crystal & space group & case & theory & remark & result \\
\hline
alpha-Ga$_2$O$_3$ & - & Mg interstitial, charge +2, no free-carrier scattering, 1e20 defects/cm³ & PBEsol (partly with r2SCAN force constants) + T-matrix and Boltzmann transport & the same calculation in r2SCAN missed its lab check on dopants that give free carriers; the defect's scattering is probably a little low & mean phonon-defect scattering rate (1.5 THz) 4.9 ns⁻¹; mean phonon-defect scattering rate (2 THz) 17 ns⁻¹; mean phonon-defect scattering rate (3 THz) 150 ns⁻¹; mean phonon-defect scattering rate (4 THz) 140 ns⁻¹; mean phonon-defect scattering rate (6 THz) 140 ns⁻¹; mean phonon-defect scattering rate (8 THz) 180 ns⁻¹ \\
amorphous oxide of Ga and Zn in the atomic ratio 5:1 & - & Ga atom (bonded to 4 O; 3.69 Å from the defect) at interstitial H (charge +1; as a hydroxyl; nearest metals Ga at 2.4 Å, Ga at 2.5 Å, Ga at 2.9 Å, Ga at 3.1 Å and Zn at 3.3 Å) & r²SCAN & not checked against measurements; a learned potential made the glass; without the cell's charged background, about 0.2 eV higher per unit of positive charge; with the core hole its sign may differ & initial-state Ga 1s binding-energy shift (relative to its element's mean in the defect-free film) 0.40 eV; initial-state Ga 1s binding-energy shift (relative to the same atom without the defect) 0.01 eV \\
4H-SiC & - & Be–O complex (Be$_{Si}$–O$_{i}$), 4H polytype, charge 0, Cs symmetry, local vibrational mode: the highest of 2, shared by the defect's Be and O & r²SCAN & - & share of the mode's kinetic energy (on the defect's Be) 0.60; share of the mode's kinetic energy (on the defect's O) 0.33; share of the mode's kinetic energy (on a C 1.71 Å from the defect's Be) 0.02; angle of the motion from the c axis (for the defect's Be) 36 degrees \\
loss of one H atom from adsorbed CH$_3$CCHC(CH$_2$)O to the surface, forming CH$_2$CCHC(CH$_2$)O* and H*, on Al-terminated NiAl(100) & - & - & rev-vdW-DF2 & this method missed its lab check & activation barrier from the adsorbed reactant 0.67 eV \\
a Ge vacancy near the interface of SiO2 on relaxed Si0.25Ge0.75(001) & - & 6.1 Å into the Si0.25Ge0.75 from interface 2, at a site bonded to 3 Ge + 1 Si & HISS & one site in one model; not converged with the cell's size; the same calculation in HSE06 missed its lab check & transition level above valence band of Si0.25Ge0.75 (+1/0) 0.16 eV \\
amorphous phase of In-Ga-Zn-O with 4:1:1 cation stoichiometry & - & In atom (neighbours O at 2.05, 2.09 and 2.14 Å; nearest metal Zn at 3.14 Å; 1.86 Å from the defect) with the most spin in its sphere at an O vacancy with one H 4.2 Å away (charge 0; as H on metal; the missing O was bonded to 1 In and 2 Ga; the metals nearest to the vacant site are In at 1.9 Å, Zn at 2.0 Å, In at 2.4 Å, In at 2.5 Å and Ga at 3.4 Å) & HSE06 on r2SCAN geometries & not checked against measurements; a learned potential made the glass; the structure isn't a minimum in HSE06; this method's Ga and In couplings were 30 to 70% too small in two measured radicals; the isotropic part lacks core polarization; this form is never the stable one in HSE06 & isotropic ¹¹⁵In hyperfine coupling 3703 MHz; principal ¹¹⁵In hyperfine value (smallest in size) 3598 MHz; principal ¹¹⁵In hyperfine value (middle in size) 3606 MHz; principal ¹¹⁵In hyperfine value (largest in size) 3906 MHz \\
clean P-terminated Si(001)-(2×1) & - & neutral Pb atom on Si's site, 2.36 nm² cell & HSE06-D3(BJ)//r2SCAN+rVV10 & r2SCAN+rVV10 missed its lab check & segregation energy from the ninth atomic layer to the second atomic layer (negative if favourable) -0.65 eV; segregation energy from the ninth atomic layer to the third atomic layer (between the dimer rows) (negative if favourable) -0.57 eV; segregation energy from the ninth atomic layer to the fourth atomic layer (between the dimer rows) (negative if favourable) -0.40 eV; segregation energy from the ninth atomic layer to the fourth atomic layer (under a dimer row) (negative if favourable) 0.35 eV; segregation energy from the ninth atomic layer to the sixth atomic layer (negative if favourable) -0.02 eV \\
polar Pca2₁ HfO$_2$ containing Sc on 12.5% of cation sites together with compensating O-site vacancies on 3.12% of O sites & - & (111) film at -2% biaxial strain, one quasi-random Hf28Sc4O62 cell, uniform polarization reversal through the tetragonal structure & HSE06 on r2SCAN+rVV10 geometries & not checked against measurements; includes an atom's hop to another site; the tetragonal structure is distorted & switching barrier 55.3 meV per formula unit \\
gaseous HC3N & - & name: cyanoacetylene & binary-encounter-Bethe (BEB) theory on G0W0 levels//ωB97X-D3(BJ) & not checked against measurements & total electron-impact ionization cross section at 12 eV 0.0330 Å²; total electron-impact ionization cross section at 15 eV 0.643 Å²; total electron-impact ionization cross section at 20 eV 2.12 Å²; total electron-impact ionization cross section at 30 eV 4.38 Å²; total electron-impact ionization cross section at 50 eV 6.43 Å²; total electron-impact ionization cross section at 70 eV 6.96 Å² \\
third transition state in the aqueous cleavage of the In-O bond of In(OH)2(H2O)-OZn(OH)(H2O)2 (a cluster model of an oxide of In, Ga, Zn or Sn, such as IGZO or ITO) by F⁻ & - & 3 further explicit waters, etchant at 1 mol/L, a path on which the metal first binds the new group; at this point: In-O breaks & B3LYP-D4/C-PCM & - & In-O distance (bond to the leaving group) 3.167 Å; magnitude of the imaginary frequency 74 cm-1 \\
Pt atom dissolved interstitially in amorphous ZrB$_2$ & - & relaxed from the largest voids, mean over sites & r²SCAN & not checked against measurements; a learned potential made the glass & solution energy (against bulk Pt) -0.88 eV \\
reaction of adsorbed cyclo[C(CHO)CHCHCHCH] with adsorbed O to adsorbed cyclo[C(CO)CHCHCHCH] and OH on Rh(100) & - & - & harmonic transition-state theory on r2SCAN+rVV10//rev-vdW-DF2 & the same calculation in rev-vdW-DF2 missed its lab check on barriers & log10 of the forward rate constant in s⁻¹ (200 °C, per site at unit coverages) 2.9; log10 of the forward rate constant in s⁻¹ (300 °C, per site at unit coverages) 4.5; log10 of the forward rate constant in s⁻¹ (400 °C, per site at unit coverages) 5.7; log10 of the backward rate constant in s⁻¹ (300 °C, per site at unit coverages) 5.3 \\
amorphous phase of In-Ga-Zn-O with 1:1:2 cation stoichiometry & - & Zn atom (with a share of the trapped electrons; neighbours O at 2.03 and 2.06 Å; H at 1.72 Å; nearest metal Zn at 2.42 Å; 1.52 Å from the defect) at an O vacancy with one H 2.4 Å away (charge -1; as H on metal; the missing O was bonded to 1 In, 1 Ga and 2 Zn; the metals nearest to the vacant site are Zn at 1.5 Å, Zn at 1.6 Å, In at 2.0 Å, Ga at 3.0 Å and Ga at 3.6 Å) & r²SCAN & a learned potential made the glass; it may ionize in a larger cell; metals trap two of the electrons, and in HSE06 such forms are almost never as stable as charge +1; includes a lasting rearrangement of the glass & gain of s electrons in the atom's sphere (relative to the same atom without the defect) 0.10 \\
interstitial H at the coincident interface between θ-phase CuAl$_2$(001) with Al termination and WC-prototype TaN(0001) with Ta termination & - & most stable interstitial site, one solute atom per 1.08 nm², matched at 3:15 surface cells, rotated by 15°, TaN strained by 0.1% and -3.7% & r²SCAN & not checked against measurements; an idealized interface, with no sites tried inside the TaN & segregation energy from an interstitial site in bulk CuAl2 (negative if bound) -0.35 eV \\
amorphous InGaZnO4 with 6.9 OH per nm² & - & reaction O-H* + HfCp(NMe2)3 → O-Hf(C5H5)(NMe2)2* + HNMe2 (first ligand exchange), 1.16 nm² cell & rev-vdW-DF2//r2SCAN+rVV10 & r2SCAN+rVV10 missed its lab check on barriers; a barrierless path may exist; a higher saddle may lie on the way; one patch of a glass that a learned potential made & activation barrier (from the adsorbed state) 1.18 eV; transition-state energy (relative to the separated reactants) -1.05 eV; reverse barrier (from the adsorbed products) 0.91 eV; overall barrier (largest rise from any state to a later one, desorption included) 1.18 eV \\
reaction Ta(CH$_3$)$_3$Cl$_2$* → Ta(CH$_2$)(CH$_3$)$_2$Cl$_2$* + H* on Si-terminated TaSi$_2$(10-12) precovered with 13.8 H per nm² & - & 1.53 nm² cell & rev-vdW-DF2 & this method missed its lab check on clean surfaces' barriers; the surface itself rearranges & activation barrier from the adsorbed reactant 1.86 eV; energy of the transition state relative to the gas-phase reactant 1.28 eV \\
amorphous phase of In-Ga-Zn-O with 2:1:2 cation stoichiometry & - & H atom (neighbours Zn at 1.54 Å (which has 3 O); nearest O at 2.96 and 2.96 Å) at an O vacancy with one H 2.2 Å away (charge -1; as H on metal; the missing O was bonded to 1 In and 3 Zn; the metals nearest to the vacant site are Zn at 1.5 Å, In at 1.9 Å, Zn at 2.4 Å, Zn at 2.5 Å and Zn at 3.7 Å) & LAK on r2SCAN geometries & such values missed their lab check, which had only other elements; a learned potential made the glass; metals trap two of the electrons, and in HSE06 such forms are almost never as stable as charge +1 & quadrupole coupling C_Q of ²H 0.072 MHz; field-gradient asymmetry η 0.01 \\
H-terminated Si(100)-(2×1) (one H per dimer atom) & - & band of the C-H stretch of CH bonded to two C (2 modes per cell) at the reacting site after the step Si-H* + Ir(acac)3 → Si-Ir(acac)2* + Hacac, 1.2 nm² cell & r2SCAN+rVV10 & the product may have lower forms & mean length of the stretching bonds 1.083 Å; Cartesian force constant between the bond's two atoms (along the bond) 32.5 eV/Å² \\
ZrN & Fm-3m & random distribution of Ru on the Zr sublattice, 12.0 per 100 lattice sites, or 24% of the Zr sites & r2SCAN on PBEsol geometries & - & rough share of the projected density of states at the Fermi level (on Zr) 50 %; rough share of the projected density of states at the Fermi level (on N) 15 %; rough share of the projected density of states at the Fermi level (on Ru) 35 % \\
reactant complex of the gas-phase reaction Hf(CH3O)(MeCp)2(CH3) + HOSiH2OSiH2OH → Hf(OSiH2OSiH2OH)(CH3O)(MeCp)(CH3) + MeCpH & - & singlet; path: direct proton transfer from the second OH; second reactant: a molecular model of a pair of neighbouring silanols; surface modeled: silica; MeCpH: 1-methylcyclopentadiene & ωB97X-D3(BJ) & - & Hf-C distance (bond that the reaction breaks) 2.49 Å; Hf-C Mayer bond order (bond that the reaction breaks) 1.72; H-O distance (shorter bond that the reaction breaks) 0.97 Å; H-O Mayer bond order (shorter bond that the reaction breaks) 0.86; H-O distance (longer bond that the reaction breaks) 0.98 Å; H-O Mayer bond order (longer bond that the reaction breaks) 0.87 \\
pristine Cu$_2$O(111) surface & - & reaction Cu(CF3COO)* + H* (on O) → Cu vacancy holding 1 H + Cu(CF3COO)(g) at a top Cu atom (originally bonded to 1 O), 1.24 nm² cell & RPBE//r2SCAN+rVV10 & not checked against measurements; its electronic state is in doubt & desorption energy of the etch product 2.32 eV \\
wurtzite AlN & - & Os substituting for Al, charge +3, spin 1, about C3v symmetry, nucleus: Al with 4 N at 1.86 to 2.01 Å, 3.23 Å from the atom with the most spin, mean of 3 alike & DD-PBE0 on HSE06 geometries & the isotropic part lacks core polarization & isotropic ²⁷Al hyperfine coupling a 2.27 MHz; axial ²⁷Al hyperfine coupling b (A∥ = a + 2b) 1.67 MHz \\
GaSb(110) clean surface & - & reaction H2S(g) → SH* + H* (dissociative adsorption; SH goes to the Ga atom and H to the Sb atom) at two bonded surface atoms (bare Ga and bare Sb), 1.58 nm² cell & transition-state theory on RPBE//r2SCAN+rVV10 & r2SCAN+rVV10 missed its lab check on barriers & log10 of the rate of crossing the barrier in s⁻¹ (from the gas at 1 Torr, per free site, 400 °C) -3.9; log10 of the rate of crossing the barrier in s⁻¹ (from the gas at 1 Torr, per free site, 550 °C) -2.7; log10 of the rate of crossing the barrier in s⁻¹ (from the gas at 1 Torr, per free site, 700 °C) -1.9 \\
non-crystalline SiO$_2$ with 4.1 surface OH per nm² & - & reaction O-H* + O-TiBr3* → (O)2TiBr2* + HBr (later ligand exchange; following O-H* + TiBr4 → O-TiBr3* + HBr; the grafted Ti is bonded to one O and one OH of the surface), 1.45 nm² cell & r2SCAN+rVV10 & one patch of a glass that a learned potential made & Bader charge of the reacting H atom at the transition state 0.57 e; Bader charge of the reacting O atom at the transition state -1.45 e; Bader charge of the reacting Ti atom at the transition state 2.09 e; Bader charge of the reacting Br atom at the transition state -0.64 e \\
monoclinic ZrO$_2$ & - & Ga–Hf complex (Ga$_{Zr}$–Hf$_{Zr}$), charge 0, spin 1/2, about C1 symmetry, nucleus: Hf with 7 O at 2.04 to 2.27 Å, part of the defect, 5.76 Å from the atom with the most spin & HSE & a lower, rearranged state exists; the isotropic part lacks core polarization & isotropic ¹⁷⁷Hf hyperfine coupling a -0.03 MHz; axial ¹⁷⁷Hf hyperfine coupling b (A∥ = a + 2b) 0.01 MHz \\
first intermediate formed when H$_2$PO$_4$⁻ cleaves the Si-N bond of Si(NHSiH$_3$)$_2$(NH$_2$)-NH$_2$ (a silicon nitride model cluster) in water & - & 3 further explicit waters, etchant at 1 mol/L, associative path; at this point: adduct & ωB97M-V/SMD//B3LYP-D4 & - & Si-N Wiberg bond order (bond to the leaving group) 0.74; intrinsic atomic orbital charge on the central Si 1.71 e; intrinsic atomic orbital charge on the leaving N -1.00 e; Si-O Wiberg bond order (new bond) 0.50 \\
HfO$_2$ & Pca2$_1$ & N–Sr complex (N$_{O}$–Sr$_{Hf}$), charge 0, spin 1/2, on the O site with 3 Hf at a mean 2.10 Å, about C1 symmetry, nucleus: Hf with 7 O at 1.99 to 2.66 Å and 1 N at 2.17 Å, 2.17 Å from the atom with the most spin & r2SCAN on HSE06 geometries & the electron may be partly the host's own & net spin on the atom (in its Voronoi cell) -0.004 electrons \\
C diffusion along the Σ11 (113)[1-10] symmetric tilt grain boundary in bcc Mo & - & - & GGA-PBEsol & the same calculation in r2SCAN missed its lab check & segregation energy from its most stable site in bulk Mo (negative if bound) -3.05 eV \\
beta-Si$_3$N$_4$ & P6$_3$/m & B–vacancy complex (B$_{Si}$–Vac$_{N}$), on the N site with 3 Si neighbours at a mean 1.73 Å, net spin 1 μB at charge +1 and 0 μB at charge 0 & HSE & one charge is never the lowest (negative U); from an extrapolated curve; such barriers missed their lab check, and real ones can be far lower & classical capture barrier from the configuration-coordinate curves (electron capture at charge +1) 2.02 eV; Marcus capture barrier (electron capture at charge +1) 1.99 eV; classical capture barrier from the configuration-coordinate curves (hole capture at charge 0) 0.09 eV; Marcus capture barrier (hole capture at charge 0) 0.10 eV \\
bare C54-TiSi2(001) & - & surface Ti atom (bonded to 8 Si, and to C and Ru of the adsorbate; level with the adsorbate-free surface's top heavy atom; one of 2 alike) beside intact adsorbed RuCp2, coverage 0.64 per nm² & PBEsol ΔSCF on r2SCAN+rVV10 geometries & its lab check passed, but had no case like this; the thin slab distorts; the surface is metastable, as it has a lower form; partly dissociated, with a bond stretched by over 18%; its calibration, in a metal, may not carry over; a bond of the surface opens & core-level Ti 2p3/2 binding energy (from the Fermi level, calibrated to one measured line) 453.97 eV \\
Cu & Fm-3m & ordered alloy with Pt on 1 of 16 Cu sites, neutral Cu15Pt cell of symmetry Im-3m, in tension along [110], other stresses relaxed & RPBE & not checked against measurements; earlier instabilities weren't tested & ideal tensile strength (first peak of the true stress) 4.55 GPa; engineering tensile strain at the peak stress 7.5 %; change in the ideal tensile strength from the pure host's 2.6 % \\
β-ZrF4(100) with one added ZrF4 unit & - & reaction Zr(PEt3)2* + 4 F* → ZrF4(PEt3)2(g) at the added Zr atom (originally bonded to 6 F), 1.54 nm² cell & ωB97M-V//r2SCAN+rVV10 & not checked against measurements; a state may be metastable; crowded by its periodic images & desorption energy of the etch product 3.01 eV \\